Computed values

formula; case; functional; remark; result
isolated neutral O–As atom pair; lowest electronic state found, relative to the separated-atom limit; scalar-relativistic MP2; not checked against measurements; "pair interaction energy at an interatomic distance of 1 Å 33.10 eV; pair interaction energy at an interatomic distance of 1.1 Å 15.59 eV; pair interaction energy at an interatomic distance of 1.2 Å 5.434 eV; pair interaction energy at an interatomic distance of 1.3 Å -0.251 eV; pair interaction energy at an interatomic distance of 1.4 Å -3.249 eV"
isolated neutral Ni–Tl atom pair; lowest electronic state found, relative to the separated-atom limit; scalar-relativistic CCSD(T); "not checked against measurements; lacks spin-orbit coupling, which matters here"; "pair interaction energy at an interatomic distance of 1 Å 186.8 eV; pair interaction energy at an interatomic distance of 1.1 Å 119.9 eV; pair interaction energy at an interatomic distance of 1.2 Å 76.94 eV; pair interaction energy at an interatomic distance of 1.3 Å 49.05 eV; pair interaction energy at an interatomic distance of 1.4 Å 31.18 eV; pair interaction energy at an interatomic distance of 1.6 Å 11.71 eV"
isolated neutral Ni–Te atom pair; lowest electronic state found, relative to the separated-atom limit; scalar-relativistic Hartree-Fock; not checked against measurements; pair interaction energy at an interatomic distance of 2.2 Å 0.342 eV
an isolated pair of neutral Cd and Sb atoms; lowest electronic state found, relative to the separate atoms; scalar-relativistic ωB97M-V; not checked against measurements; "pair interaction energy at an interatomic distance of 1.4 Å 49.77 eV; pair interaction energy at an interatomic distance of 1.5 Å 32.74 eV; pair interaction energy at an interatomic distance of 1.6 Å 21.65 eV; pair interaction energy at an interatomic distance of 1.8 Å 9.440 eV; pair interaction energy at an interatomic distance of 2 Å 3.961 eV; pair interaction energy at an interatomic distance of 2.2 Å 1.538 eV"
isolated neutral H–Ru atom pair; lowest electronic state found, relative to the separated-atom limit; scalar-relativistic ωB97M-V; not checked against measurements; "pair interaction energy at an interatomic distance of 0.6 Å 58.40 eV; pair interaction energy at an interatomic distance of 0.7 Å 32.25 eV; pair interaction energy at an interatomic distance of 0.8 Å 17.73 eV; pair interaction energy at an interatomic distance of 0.9 Å 9.295 eV; pair interaction energy at an interatomic distance of 1 Å 4.228 eV; pair interaction energy at an interatomic distance of 1.1 Å 1.138 eV"
isolated neutral Ga–Y atom pair; lowest electronic state found, relative to the separated-atom limit; scalar-relativistic MP2; not checked against measurements; "pair interaction energy at an interatomic distance of 0.9 Å 215.0 eV; pair interaction energy at an interatomic distance of 1 Å 138.9 eV; pair interaction energy at an interatomic distance of 1.1 Å 91.30 eV; pair interaction energy at an interatomic distance of 1.2 Å 60.45 eV; pair interaction energy at an interatomic distance of 1.3 Å 40.20 eV; pair interaction energy at an interatomic distance of 1.4 Å 26.86 eV"
an isolated pair of neutral Tc and Ag atoms; lowest electronic state found, relative to the separate atoms; scalar-relativistic MP2; not checked against measurements; "pair interaction energy at an interatomic distance of 0.4 Å 5561.1 eV; pair interaction energy at an interatomic distance of 0.5 Å 2909.9 eV; pair interaction energy at an interatomic distance of 0.6 Å 1666.2 eV; pair interaction energy at an interatomic distance of 0.7 Å 973.1 eV; pair interaction energy at an interatomic distance of 0.8 Å 563.9 eV; pair interaction energy at an interatomic distance of 0.9 Å 335.0 eV"
isolated neutral He–Ar atom pair; lowest electronic state found, relative to the separated-atom limit; scalar-relativistic CCSD(T); the same calculation in r2SCAN missed its lab check on noble gases' repulsion below 80 eV; "pair interaction energy at an interatomic distance of 0.05 Å 7409.5 eV; pair interaction energy at an interatomic distance of 0.07 Å 4743.0 eV; pair interaction energy at an interatomic distance of 0.1 Å 2836.1 eV; pair interaction energy at an interatomic distance of 0.125 Å 2006.2 eV; pair interaction energy at an interatomic distance of 0.15 Å 1492.7 eV; pair interaction energy at an interatomic distance of 0.2 Å 921.2 eV"
isolated neutral As–Xe atom pair; lowest electronic state found, relative to the separated-atom limit; scalar-relativistic r2SCAN; not checked against measurements; "pair interaction energy at an interatomic distance of 0.3 Å 10473.1 eV; pair interaction energy at an interatomic distance of 0.35 Å 7115.7 eV; pair interaction energy at an interatomic distance of 0.4 Å 4973.8 eV; pair interaction energy at an interatomic distance of 0.45 Å 3502.1 eV; pair interaction energy at an interatomic distance of 0.5 Å 2545.3 eV; pair interaction energy at an interatomic distance of 0.6 Å 1449.5 eV"
isolated neutral Co–In atom pair; lowest electronic state found, relative to the separated-atom limit; scalar-relativistic PBE0; not checked against measurements; pair interaction energy at an interatomic distance of 2.2 Å -0.909 eV
isolated neutral Zr–Bi atom pair; lowest electronic state found, relative to the separated-atom limit; scalar-relativistic r2SCAN; "not checked against measurements; r2SCAN's free Zr atom has a configuration that isn't the lowest in CCSD(T); lacks spin-orbit coupling, which matters here"; "pair interaction energy at an interatomic distance of 1.1 Å 198.3 eV; pair interaction energy at an interatomic distance of 1.2 Å 133.9 eV; pair interaction energy at an interatomic distance of 1.3 Å 90.95 eV; pair interaction energy at an interatomic distance of 1.4 Å 61.87 eV; pair interaction energy at an interatomic distance of 1.5 Å 42.06 eV; pair interaction energy at an interatomic distance of 1.6 Å 28.57 eV"
isolated neutral B–Kr atom pair; lowest electronic state found, relative to the separated-atom limit; scalar-relativistic Hartree-Fock; not checked against measurements; "pair interaction energy at an interatomic distance of 1.5 Å 6.710 eV; pair interaction energy at an interatomic distance of 1.6 Å 4.960 eV; pair interaction energy at an interatomic distance of 1.8 Å 3.004 eV; pair interaction energy at an interatomic distance of 2 Å 1.872 eV; pair interaction energy at an interatomic distance of 2.2 Å 1.177 eV; pair interaction energy at an interatomic distance of 2.4 Å 0.727 eV"
an isolated pair of neutral B and Ir atoms; lowest electronic state found, relative to the separate atoms; scalar-relativistic CCSD(T); not checked against measurements; "pair interaction energy at an interatomic distance of 0.2 Å 6115.2 eV; pair interaction energy at an interatomic distance of 0.25 Å 3740.9 eV; pair interaction energy at an interatomic distance of 0.3 Å 2449.6 eV; pair interaction energy at an interatomic distance of 0.35 Å 1660.4 eV; pair interaction energy at an interatomic distance of 0.4 Å 1152.4 eV; pair interaction energy at an interatomic distance of 0.45 Å 819.8 eV"
isolated neutral B–Cs atom pair; lowest electronic state found, relative to the separated-atom limit; scalar-relativistic r2SCAN; not checked against measurements; "pair interaction energy at an interatomic distance of 0.2 Å 5258.4 eV; pair interaction energy at an interatomic distance of 0.25 Å 3273.6 eV; pair interaction energy at an interatomic distance of 0.3 Å 2161.3 eV; pair interaction energy at an interatomic distance of 0.35 Å 1508.3 eV; pair interaction energy at an interatomic distance of 0.4 Å 1097.5 eV; pair interaction energy at an interatomic distance of 0.5 Å 618.5 eV"
isolated neutral F–Rb atom pair; lowest electronic state found, relative to the separated-atom limit; scalar-relativistic MP2; not checked against measurements; "pair interaction energy at an interatomic distance of 0.15 Å 11002.5 eV; pair interaction energy at an interatomic distance of 0.2 Å 6430.2 eV; pair interaction energy at an interatomic distance of 0.25 Å 4101.4 eV; pair interaction energy at an interatomic distance of 0.3 Å 2699.5 eV; pair interaction energy at an interatomic distance of 0.35 Å 1837.6 eV; pair interaction energy at an interatomic distance of 0.4 Å 1292.8 eV"
isolated neutral Ne–Os atom pair; lowest electronic state found, relative to the separated-atom limit; scalar-relativistic Hartree-Fock; "not checked against measurements; lacks spin-orbit coupling, which matters here"; "pair interaction energy at an interatomic distance of 1.5 Å 10.52 eV; pair interaction energy at an interatomic distance of 1.6 Å 7.062 eV; pair interaction energy at an interatomic distance of 1.8 Å 3.397 eV; pair interaction energy at an interatomic distance of 2 Å 1.813 eV; pair interaction energy at an interatomic distance of 2.2 Å 1.058 eV; pair interaction energy at an interatomic distance of 2.4 Å 0.647 eV"